Computed values

Au<sub>2</sub>I<sub>2</sub>PTe<sub>3</sub> [Pm] was studied in PET-OMAD-S (machine-learned potential) (remark: doubtful: the cell and its end members may not have kept one structure), where its energy of mixing from AuTe2I and AuP2I in the Pmma structure equals 4.552 meV/atom.